crystal, symmetry, case, functional, remark, p-projected spin magnetization within the atom's PAW sphere [electrons]
wurtzite aluminium nitride, -, "complex of beryllium substituting for aluminum and titanium substituting for aluminum (BeAl–TiAl), charge +1, spin 1/2, about Cs symmetry, nucleus: N with 4 Al at 1.89 to 1.90 Å, 2.89 Å from the atom with the most spin, mean of 2 alike", hybrid DFT (HSE06), -, 0.032
alpha-Al2O3, R-3c, "C on O's site next to Ca on Al's site, charge 0, spin 1/2, about C1 symmetry, nucleus: O with 1 C at 1.51 Å and 3 Al at 1.86 to 2.20 Å, 1.51 Å from the atom with the most spin", hybrid DFT (HSE06), this charge is never the stable one, 0.036
monoclinic zirconium(IV) oxide, P21/c, "iridium substituting for zirconium (IrZr), charge +1, spin 1, about C1 symmetry, nucleus: O with 1 Ir at 1.98 Å and 2 Zr at 2.20 to 2.22 Å, 1.98 Å from the atom with the most spin", hybrid DFT (HSE06), the ground state is unsure, 0.079